DFT results

Within RPBE, Cl substitution for W at the (112)[1-10] symmetric tilt GB in C11b-type WSi2 (one solute atom per 0.82 nm²) (remark: not checked against measurements) is found to have a Rice-Wang change in cleavage work per impurity atom (negative when embrittling), impurity at its minimum-energy site on either cleaved surface of -4.42 eV.
Within r2SCAN, N at the coincidence-site interface joining Ir(111) to TiN(001) (one solute atom per 1.02 nm², matched at 16:11 surface cells, rotated by 4.3°, TiN strained by 3.6% and 0.3%) (remark: this method missed its lab check; an idealized interface, with no sites tried inside the TiN) is found to have a free-surface minus interface segregation energy per solute atom (Rice-Wang, negative = embrittling), with the solute on the Ir fracture surface of -1.12 eV and a ΔW_sep per unit area, solute staying with the Ir slab on separation of -0.18 J m-2.
Sn substituting for Ni at the Σ5 (310)[001] symmetric tilt grain boundary in NiAl with the CsCl structure (one solute atom per 0.78 nm²) was studied in RPBE (remark: not checked against measurements), where its Rice-Wang change in cleavage work per impurity atom (negative when embrittling), impurity at its minimum-energy site on either cleaved surface equals -2.53 eV.
interstitial C at the coincidence interface of C54 TiSi2(001) with two sheets of graphene (one solute atom per 0.59 nm², matched at 1:4 surface cells, rotated by 0.1°, graphene strained by -2.8% and -3.4%, with a the shortest axis and c the longest) was studied in RPBE+D4 (remark: the same calculation in r2SCAN missed its lab check; an idealized interface, with no sites tried inside the graphene), where its Rice-Wang change in work of separation per solute atom, solute on the TiSi2 fracture surface (negative if embrittling) equals -0.23 eV.
Within r2SCAN, interstitial F at the (011) twin boundary in C54 TiSi2 (one solute atom per 1.13 nm², with a the shortest axis and c the longest) (remark: not checked against measurements; the fracture surfaces are metastable) is found to have a Rice-Wang change in cleavage work per impurity atom (negative when embrittling), impurity at its minimum-energy site on either cleaved surface of -3.66 eV, an areal change in separation energy caused by the solute, for the most favorable site on either fracture surface of -0.52 J m-2 and a free surface segregation energy E_seg (bulk TiSi2 interstitial reference, solute in its lowest-energy site on either fracture surface, exothermic negative) of -4.77 eV.
In at the metal/ceramic-type coincidence boundary joining Cu(111) to the Si-terminated (111) face of 3C-SiC (one solute atom per 0.72 nm², matched at 13:9 surface cells, rotated by 13.9°, SiC strained by -1.4% and -1.4%) was studied in RPBE (remark: the same calculation in r2SCAN missed its lab check; an idealized interface, with no sites tried inside the SiC; the conductor would break within itself first), where its free-surface minus interface segregation energy per solute atom (Rice-Wang, negative = embrittling), with the solute on the Cu fracture surface equals -0.87 eV.
Cl substituting for Si at the coincidence interface of Si-terminated CoSi2(111) with bcc Ta(110) (one solute atom per 1.22 nm², matched at 5:8 surface cells, rotated by 24.7°, Ta strained by 0.5% and -1.5%) was studied in r2SCAN (remark: this method missed its lab check; an idealized interface, with no sites tried inside the Ta; the conductor would break within itself first), where its Rice-Wang change in work of separation per solute atom, solute on the CoSi2 fracture surface (negative if embrittling) equals -2.65 eV and its change in work of separation per unit area, solute on the CoSi2 fracture surface equals -0.35 J m-2.
Within RPBE, C at the Σ9 symmetric tilt grain boundary with [1-10] tilt axis and (114) habit plane in fcc Ir (one solute atom per 1.25 nm²) (remark: only its sign in r2SCAN was checked against measurements; the parted cell's thin grains changed as it relaxed) is found to have a free-surface minus interface segregation energy per solute atom (Rice-Wang, negative = embrittling), with the solute at its as-cleaved surface site of -0.80 eV.
Within r2SCAN, substitutional Si on Al sites at the Al3Sc(111)/TaN(0001) interface (WC-type TaN, N-terminated) (one solute atom per 0.87 nm², matched at 1:4 surface cells, rotated by 0°, TaN strained by -1.6% and -1.6%) (remark: this method missed its lab check; an idealized interface, with no sites tried inside the TaN; the conductor would break within itself first; the fracture surfaces are metastable) is found to have a Rice-Wang change in work of separation per solute atom, solute on the Al3Sc fracture surface (negative if embrittling) of -0.45 eV and a change in work of separation per unit area, solute on the Al3Sc fracture surface of -0.08 J m-2.
Si at the Σ5 (210)[001] symmetric tilt grain boundary in bcc W (one solute atom per 0.90 nm²) was studied in PBEsol (remark: only its sign in r2SCAN was checked against measurements), where its Rice-Wang change in cleavage work per impurity atom (negative when embrittling), impurity at its minimum-energy site on either cleaved surface equals -0.62 eV.
Within PBEsol, Ni at the Ru(0001)/TiN(111) coincidence interface with Ti-terminated TiN (one solute atom per 1.01 nm², matched at 16:13 surface cells, rotated by 13.9°, TiN strained by 0.3% and 0.3%) (remark: the same calculation in r2SCAN missed its lab check; an idealized interface, with no sites tried inside the TiN; the conductor would break within itself first) is found to have a Rice-Wang change in work of separation per solute atom, solute on the TiN fracture surface (negative if embrittling) of 0.47 eV.
Within RPBE, Si segregated at the Σ5 (310)[001] symmetric tilt grain boundary in fcc Rh (one solute atom per 0.91 nm²) (remark: only its sign in r2SCAN was checked against measurements) is found to have a free-surface minus interface segregation energy per solute atom (Rice-Wang, negative = embrittling), with the solute at its as-cleaved surface site of 0.29 eV.